Relaxed structures from a DFT study of P on W's site at the 1/2⟨111⟩ edge dislocation in W (Im-3m)

They can include metastable forms and reference structures, such as a clean host or a free molecule. Learned potentials proposed many of the starting structures, and made any amorphous part.

The defect in the dipole's cell (PW608), relaxed in PBEsol with the first 428 atoms held:
609
Lattice="39.8148 0 0 0.4843 31.2347 -2.5757 0 0 7.7272" pbc="T T T"
W 19.298 15.622 -1.289
W 0.711 15.689 -1.291
W 3.355 15.82 -1.294
W 16.659 15.759 -1.286
W 6.01 15.929 -1.294
W 14.012 15.882 -1.284
W 8.679 15.984 -1.291
W 11.351 15.967 -1.287
W 3.272 20.339 -1.292
W 16.762 20.297 -1.286
W 5.967 20.417 -1.292
W 11.377 20.444 -1.288
W 14.076 20.389 -1.286
W 8.672 20.455 -1.29
W 3.152 24.807 -1.289
W 16.925 24.777 -1.291
W 5.909 24.88 -1.291
W 8.663 24.918 -1.29
W 11.415 24.911 -1.289
W 14.168 24.861 -1.289
W 19.92 29.047 -1.291
W 40.011 29.091 -1.287
W 3.028 29.21 -1.289
W 17.08 29.177 -1.29
W 5.849 29.31 -1.29
W 14.257 29.289 -1.29
W 8.653 29.368 -1.291
W 11.45 29.361 -1.29
W 5.374 9.097 -0.057
W 7.901 9.272 -0.063
W 0.574 0.068 -0.001
W 17.627 0.074 -0.002
W 3.426 0.197 -0.001
W 14.772 0.211 -0.003
W 6.273 0.311 -0.003
W 11.928 0.324 0
W 9.102 0.365 -0.002
W 26.237 4.12 -0.001
W 29.012 4.095 0
W 31.789 4.123 0.001
W 23.455 4.192 0
W 34.573 4.195 0
W 20.657 4.295 0.002
W 37.372 4.295 -0.003
W 0.37 4.408 -0.006
W 17.84 4.415 0.005
W 3.21 4.536 -0.01
W 14.991 4.553 0.006
W 6.105 4.687 -0.01
W 12.079 4.715 -0.001
W 9.093 4.819 0
W 23.569 8.638 -0.002
W 26.292 8.576 -0.002
W 29.019 8.553 -0.001
W 31.748 8.574 0.001
W 34.474 8.634 0.002
W 20.855 8.729 0.001
W 37.193 8.722 -0.002
W 18.154 8.838 0.008
W 39.901 8.827 -0.008
W 2.76 8.949 -0.023
W 15.489 8.968 0.026
W 10.375 9.293 0.041
W 37.052 13.234 0.002
W 21.007 13.252 -0.003
W 18.364 13.384 -0.001
W 39.701 13.363 0
W 2.523 13.502 -0.004
W 15.731 13.528 0.002
W 5.157 13.643 -0.005
W 7.801 13.742 -0.004
W 13.098 13.666 0.002
W 10.452 13.753 0
W 18.472 17.949 0.001
W 2.43 18.047 -0.005
W 5.097 18.148 -0.005
W 15.82 18.071 0.002
W 7.779 18.21 -0.003
W 10.468 18.217 0
W 13.151 18.166 0.002
W 18.644 22.481 -0.005
W 2.308 22.552 -0.002
W 5.031 22.632 -0.004
W 15.933 22.578 -0.001
W 7.758 22.681 -0.003
W 10.486 22.687 -0.001
W 13.212 22.651 0
W 18.875 26.91 -0.005
W 2.158 26.983 0
W 16.072 27.02 -0.002
W 4.952 27.076 -0.002
W 7.733 27.134 -0.003
W 10.508 27.145 -0.002
W 13.285 27.104 -0.001
W 21.919 31.124 0
W 36.119 31.087 -0.002
W 38.972 31.217 -0.001
W 12.895 9.13 0.063
W 7.845 6.914 1.249
W 25.276 1.925 1.288
W 28.078 1.872 1.288
W 30.875 1.887 1.288
W 22.458 2.027 1.288
W 33.685 1.962 1.288
W 36.509 2.071 1.286
W 19.623 2.152 1.289
W 39.346 2.193 1.285
W 2.385 2.325 1.284
W 16.77 2.29 1.288
W 13.895 2.44 1.286
W 5.261 2.468 1.286
W 8.141 2.579 1.282
W 11.014 2.568 1.288
W 28.098 6.325 1.287
W 30.85 6.332 1.288
W 22.591 6.436 1.289
W 25.346 6.362 1.287
W 33.605 6.383 1.288
W 19.829 6.534 1.292
W 36.365 6.465 1.286
W 17.058 6.646 1.3
W 39.13 6.564 1.281
W 2.091 6.674 1.271
W 4.908 6.789 1.259
W 14.248 6.765 1.31
W 11.331 6.902 1.325
W 25.418 10.831 1.284
W 28.12 10.79 1.286
W 30.826 10.796 1.288
W 33.528 10.847 1.29
W 22.728 10.913 1.284
W 36.219 10.936 1.29
W 20.054 11.022 1.287
W 38.894 11.047 1.287
W 17.401 11.149 1.293
W 1.731 11.175 1.279
W 4.355 11.326 1.27
W 14.775 11.3 1.302
W 6.958 11.479 1.267
W 9.565 11.543 1.288
W 12.173 11.461 1.306
W 20.178 15.576 1.285
W 1.592 15.734 1.284
W 17.539 15.714 1.289
W 14.896 15.844 1.292
W 4.239 15.86 1.281
W 12.24 15.945 1.29
W 6.899 15.955 1.283
W 9.57 15.986 1.287
W 1.483 20.271 1.284
W 17.653 20.261 1.288
W 4.169 20.369 1.283
W 6.868 20.435 1.285
W 12.278 20.431 1.289
W 14.973 20.361 1.29
W 9.574 20.457 1.287
W 1.309 24.746 1.289
W 17.845 24.745 1.283
W 4.072 24.835 1.286
W 15.086 24.836 1.286
W 6.828 24.898 1.285
W 9.58 24.921 1.286
W 12.332 24.899 1.287
W 20.871 29.001 1.285
W 1.141 29.131 1.288
W 18.025 29.135 1.285
W 3.97 29.246 1.286
W 6.786 29.336 1.285
W 12.383 29.343 1.285
W 15.196 29.255 1.286
W 9.586 29.374 1.285
W 3.644 8.994 2.544
W 6.228 9.16 2.504
W 8.746 9.3 2.54
W 18.579 0.028 2.575
W 1.525 0.112 2.575
W 4.377 0.238 2.574
W 15.724 0.166 2.573
W 7.218 0.338 2.571
W 12.874 0.291 2.574
W 10.042 0.362 2.574
W 27.163 4.106 2.575
W 29.937 4.099 2.576
W 32.716 4.143 2.576
W 24.384 4.164 2.575
W 35.505 4.226 2.575
W 21.591 4.258 2.577
W 38.308 4.331 2.572
W 1.313 4.449 2.568
W 18.781 4.373 2.579
W 15.946 4.505 2.583
W 4.167 4.583 2.566
W 7.089 4.737 2.574
W 13.058 4.661 2.581
W 10.076 4.81 2.566
W 24.476 8.614 2.573
W 27.2 8.563 2.574
W 29.928 8.555 2.576
W 32.656 8.59 2.577
W 21.758 8.696 2.575
W 35.381 8.661 2.577
W 19.052 8.8 2.581
W 38.098 8.755 2.572
W 0.982 8.865 2.564
W 16.375 8.921 2.593
W 13.754 9.07 2.625
W 11.222 9.255 2.642
W 21.891 13.211 2.572
W 19.244 13.339 2.574
W 37.936 13.276 2.577
W 0.766 13.408 2.574
W 16.608 13.479 2.577
W 3.401 13.55 2.571
W 13.976 13.623 2.578
W 6.037 13.683 2.571
W 11.336 13.732 2.577
W 8.685 13.758 2.573
W 19.353 17.905 2.576
W 0.66 17.966 2.572
W 16.705 18.033 2.577
W 3.317 18.084 2.57
W 14.043 18.138 2.578
W 5.99 18.174 2.571
W 8.675 18.219 2.573
W 11.364 18.205 2.576
W 16.838 22.548 2.574
W 3.215 22.581 2.572
W 14.12 22.63 2.576
W 5.939 22.653 2.572
W 8.667 22.688 2.573
W 11.395 22.68 2.575
W 19.814 26.871 2.57
W 40.102 26.911 2.577
W 3.09 27.016 2.574
W 17.005 26.986 2.572
W 5.88 27.1 2.573
W 8.658 27.144 2.573
W 11.433 27.137 2.574
W 14.212 27.08 2.574
W 22.871 31.078 2.576
W 37.07 31.13 2.574
W 20.015 31.216 2.575
W 3.022 6.712 3.841
W 5.87 6.835 3.829
W 5.223 11.382 3.842
W 7.826 11.514 3.846
W 26.212 1.9 3.864
W 29.01 1.869 3.864
W 31.81 1.906 3.864
W 23.399 1.989 3.863
W 34.625 1.996 3.863
W 20.57 2.109 3.864
W 37.454 2.111 3.861
W 0.48 2.236 3.86
W 17.724 2.243 3.864
W 3.342 2.372 3.86
W 14.856 2.39 3.862
W 6.223 2.512 3.862
W 11.973 2.532 3.86
W 9.099 2.584 3.859
W 26.263 6.345 3.862
W 29.015 6.322 3.863
W 31.768 6.345 3.864
W 23.51 6.408 3.863
W 34.524 6.407 3.863
W 20.75 6.499 3.866
W 37.286 6.497 3.86
W 0.238 6.599 3.854
W 17.984 6.607 3.872
W 15.193 6.724 3.884
W 8.96 6.919 3.85
W 12.319 6.864 3.899
W 26.318 10.813 3.861
W 29.022 10.786 3.862
W 31.728 10.808 3.864
W 23.624 10.882 3.859
W 34.427 10.874 3.866
W 20.943 10.983 3.861
W 37.113 10.971 3.865
W 18.283 11.105 3.866
W 39.78 11.088 3.86
W 2.609 11.222 3.852
W 15.648 11.246 3.874
W 13.041 11.413 3.883
W 10.437 11.53 3.874
W 39.646 15.643 3.862
W 18.419 15.668 3.863
W 2.473 15.778 3.858
W 15.778 15.802 3.867
W 5.124 15.897 3.857
W 13.127 15.916 3.867
W 7.788 15.974 3.86
W 10.46 15.981 3.864
W 18.542 20.222 3.863
W 2.377 20.306 3.859
W 15.868 20.331 3.865
W 5.068 20.395 3.859
W 7.77 20.447 3.861
W 13.178 20.412 3.865
W 10.476 20.453 3.863
W 18.767 24.71 3.857
W 2.231 24.778 3.863
W 16.005 24.808 3.861
W 4.99 24.859 3.861
W 7.746 24.911 3.861
W 10.498 24.919 3.862
W 13.25 24.882 3.862
W 39.063 29.049 3.864
W 18.971 29.092 3.86
W 2.086 29.171 3.863
W 16.137 29.217 3.861
W 4.91 29.28 3.861
W 13.319 29.319 3.861
W 7.72 29.356 3.861
W 10.518 29.371 3.861
W 16.676 0.12 5.149
W 5.325 0.277 5.149
W 13.822 0.253 5.149
W 8.161 0.356 5.148
W 36.438 4.259 5.149
W 39.246 4.369 5.146
W 2.259 4.491 5.142
W 5.133 4.634 5.141
W 11.078 4.768 5.137
W 25.384 8.593 5.149
W 39.001 8.79 5.146
W 1.873 8.905 5.135
W 4.513 9.043 5.108
W 7.064 9.223 5.073
W 22.777 13.173 5.147
W 20.125 13.295 5.148
W 1.645 13.455 5.149
W 4.278 13.598 5.146
W 6.918 13.717 5.147
W 1.544 18.008 5.147
W 4.206 18.118 5.146
W 6.884 18.195 5.147
W 17.742 22.515 5.148
W 4.122 22.608 5.147
W 6.848 22.669 5.148
W 17.939 26.949 5.147
W 6.806 27.119 5.148
W 9.583 27.148 5.149
W 15.141 27.052 5.149
W 39.438 0.025 5.15
W 2.475 0.155 5.151
W 10.984 0.347 5.151
W 25.311 4.14 5.151
W 28.088 4.098 5.151
W 30.863 4.108 5.152
W 22.524 4.224 5.152
W 33.644 4.167 5.151
W 19.72 4.334 5.154
W 16.896 4.459 5.158
W 14.028 4.606 5.156
W 8.095 4.783 5.159
W 28.11 8.556 5.15
W 30.838 8.562 5.152
W 33.565 8.611 5.153
W 22.663 8.666 5.15
W 36.287 8.69 5.151
W 19.952 8.763 5.154
W 17.263 8.878 5.163
W 14.616 9.017 5.187
W 12.057 9.2 5.225
W 9.556 9.3 5.156
W 38.819 13.319 5.152
W 17.486 13.431 5.151
W 14.854 13.577 5.154
W 12.218 13.703 5.154
W 9.568 13.762 5.15
W 17.589 17.992 5.153
W 14.932 18.106 5.154
W 9.572 18.221 5.15
W 12.259 18.189 5.153
W 1.403 22.52 5.151
W 15.027 22.606 5.151
W 9.577 22.69 5.15
W 12.304 22.668 5.151
W 1.223 26.947 5.152
W 4.022 27.047 5.15
W 12.358 27.123 5.15
W 23.822 31.034 5.152
W 20.968 31.17 5.151
W 38.021 31.173 5.15
W 27.145 1.883 6.44
W 29.943 1.875 6.44
W 32.746 1.932 6.439
W 24.338 1.955 6.439
W 35.567 2.032 6.438
W 21.515 2.067 6.44
W 18.675 2.197 6.44
W 38.399 2.151 6.436
W 1.431 2.28 6.436
W 15.814 2.339 6.439
W 4.301 2.42 6.437
W 12.933 2.49 6.436
W 7.182 2.55 6.436
W 10.057 2.582 6.439
W 27.181 6.332 6.438
W 29.933 6.325 6.439
W 24.428 6.383 6.439
W 32.686 6.362 6.44
W 35.444 6.435 6.438
W 21.671 6.467 6.441
W 38.208 6.53 6.435
W 1.163 6.636 6.426
W 18.907 6.569 6.446
W 3.961 6.749 6.413
W 6.849 6.882 6.393
W 27.219 10.799 6.437
W 29.924 10.788 6.439
W 32.629 10.825 6.441
W 21.835 10.947 6.436
W 24.52 10.855 6.435
W 35.324 10.903 6.442
W 38.005 11.008 6.439
W 0.849 11.131 6.433
W 19.167 11.063 6.44
W 16.523 11.196 6.447
W 3.483 11.273 6.424
W 6.089 11.435 6.417
W 8.694 11.537 6.429
W 16.128 6.685 6.456
W 13.293 6.811 6.466
W 10.273 6.922 6.451
W 13.906 11.357 6.457
W 11.304 11.501 6.455
W 29.91 19.694 -1.284
W 27.305 19.753 -1.322
W 32.517 19.795 -1.257
W 24.707 19.903 -1.315
W 35.115 19.968 -1.27
W 22.086 20.056 -1.301
W 37.745 20.113 -1.281
W 0.59 20.235 -1.289
W 19.435 20.183 -1.291
W 28.28 24.311 -1.306
W 31.709 24.342 -1.258
W 25.301 24.436 -1.313
W 34.612 24.487 -1.265
W 22.472 24.559 -1.308
W 37.422 24.606 -1.275
W 0.385 24.713 -1.285
W 19.691 24.673 -1.296
W 28.536 28.655 -1.287
W 31.398 28.676 -1.283
W 25.661 28.758 -1.284
W 34.279 28.811 -1.288
W 22.78 28.905 -1.289
W 37.155 28.958 -1.287
W 26.582 22.052 -0.086
W 29.024 13.023 -0.002
W 31.712 13.049 0.001
W 23.664 13.141 -0.004
W 26.337 13.059 -0.005
W 34.39 13.123 0.003
W 29.03 17.479 -0.005
W 31.678 17.529 0.01
W 26.388 17.554 -0.009
W 34.318 17.645 0.007
W 23.752 17.68 -0.007
W 21.116 17.818 -0.003
W 36.951 17.789 0.003
W 39.592 17.924 -0.002
W 29.076 21.931 -0.019
W 24.01 22.237 -0.036
W 36.714 22.339 0.021
W 21.347 22.368 -0.016
W 39.408 22.453 0.004
W 30.468 26.42 0.007
W 27.509 26.472 0.015
W 24.567 26.64 -0.004
W 33.436 26.594 0.006
W 36.322 26.745 0.007
W 21.699 26.785 -0.009
W 39.16 26.872 0.003
W 27.611 30.895 0
W 30.434 30.88 0.002
W 24.771 30.993 0.001
W 33.264 30.959 0.002
W 31.538 22.004 0.065
W 34.077 22.195 0.05
W 25.471 15.336 1.282
W 28.136 15.264 1.284
W 30.808 15.27 1.289
W 33.471 15.347 1.291
W 22.821 15.448 1.282
W 36.124 15.465 1.291
W 38.765 15.599 1.287
W 28.174 19.708 1.255
W 30.766 19.746 1.32
W 25.578 19.853 1.262
W 33.365 19.866 1.318
W 22.966 20.011 1.272
W 35.982 20.024 1.303
W 20.32 20.143 1.283
W 38.629 20.156 1.292
W 26.284 24.381 1.255
W 32.692 24.391 1.319
W 23.405 24.52 1.265
W 35.556 24.527 1.311
W 20.616 24.636 1.277
W 38.35 24.643 1.297
W 29.49 28.645 1.29
W 26.62 28.715 1.29
W 32.357 28.714 1.289
W 23.737 28.857 1.287
W 35.241 28.862 1.289
W 38.109 29.003 1.289
W 29.486 24.237 1.35
W 27.521 22.027 2.485
W 24.904 22.19 2.521
W 27.231 13.04 2.573
W 29.92 13.025 2.575
W 24.554 13.11 2.571
W 32.606 13.069 2.578
W 35.279 13.159 2.579
W 27.264 17.515 2.57
W 29.914 17.486 2.575
W 24.628 17.635 2.568
W 32.562 17.555 2.58
W 35.195 17.694 2.58
W 21.994 17.773 2.571
W 37.83 17.835 2.576
W 34.924 22.248 2.612
W 22.247 22.328 2.555
W 19.553 22.444 2.568
W 37.604 22.378 2.588
W 0.494 22.488 2.578
W 28.497 26.429 2.59
W 31.467 26.473 2.577
W 25.531 26.589 2.569
W 34.403 26.645 2.582
W 22.649 26.74 2.567
W 37.273 26.791 2.582
W 28.553 30.88 2.576
W 31.374 30.898 2.58
W 25.721 30.953 2.577
W 34.213 30.997 2.576
P 29.894 21.9 2.661
W 32.281 22.089 2.652
W 29.051 19.715 3.841
W 26.451 19.809 3.828
W 23.843 19.962 3.841
W 27.233 24.349 3.833
W 24.348 24.48 3.835
W 21.541 24.598 3.848
W 26.359 15.308 3.858
W 29.026 15.259 3.861
W 31.698 15.287 3.866
W 23.703 15.407 3.857
W 34.357 15.383 3.868
W 21.06 15.535 3.86
W 37.004 15.51 3.866
W 31.644 19.747 3.892
W 34.242 19.917 3.883
W 21.205 20.1 3.854
W 36.862 20.071 3.872
W 39.517 20.196 3.864
W 30.646 24.266 3.873
W 33.652 24.435 3.889
W 36.491 24.567 3.879
W 39.275 24.678 3.869
W 27.579 28.674 3.865
W 30.444 28.654 3.871
W 24.697 28.807 3.864
W 33.319 28.761 3.865
W 36.2 28.911 3.864
W 21.823 28.954 3.862
W 28.127 13.03 5.149
W 25.444 13.08 5.146
W 28.15 17.501 5.141
W 25.507 17.592 5.141
W 22.873 17.727 5.144
W 20.237 17.863 5.15
W 28.265 21.962 5.089
W 25.742 22.132 5.079
W 23.13 22.283 5.119
W 20.45 22.406 5.141
W 23.602 26.693 5.144
W 20.755 26.828 5.145
W 30.816 13.033 5.152
W 33.499 13.094 5.154
W 36.166 13.195 5.154
W 30.798 17.494 5.157
W 33.437 17.601 5.156
W 36.072 17.741 5.154
W 38.71 17.88 5.151
W 30.719 21.938 5.215
W 33.224 22.127 5.213
W 35.827 22.295 5.175
W 38.506 22.417 5.159
W 29.484 26.402 5.152
W 26.504 26.539 5.155
W 32.449 26.527 5.153
W 35.364 26.697 5.157
W 38.218 26.832 5.156
W 26.666 30.922 5.151
W 29.491 30.874 5.153
W 32.317 30.924 5.155
W 35.164 31.04 5.151
W 27.245 15.28 6.435
W 29.918 15.262 6.438
W 32.587 15.312 6.443
W 24.586 15.37 6.431
W 35.241 15.423 6.444
W 21.94 15.49 6.435
W 37.885 15.554 6.44
